Simulation summary

SiH3N(CH3)2 adsorbed on Ni-terminated δ-Ni2Si(100) (axes b < a < c) precovered with 22.9 Ni per nm² (1.05 nm² of surface per periodic cell) was studied in rev-vdW-DF2 (remark: a pose with a barely broken bond is lower; an adsorbed state may be short-lived; it may split as it lands), where its shortest Si-Ni distance (adsorbate Si, surface Ni) equals 2.31 Å, its shortest H-Ni distance (adsorbate H, surface Ni) equals 1.51 Å, its d_C–N of the adsorbed species equals 1.45 Å, its d_N–Si of the adsorbed species equals 1.77 Å and its d_max(Si-H) within the adsorbate equals 1.82 Å.